DFT results

Within HSE12s, Ti3W4 in R-3m, rhombohedral is found to have a calculated VBM–CBM gap of 0.00 eV.

CsRbAu2SSe in Pm, monoclinic was studied in r²SCAN, where its calculated VBM–CBM gap equals 1.67 eV.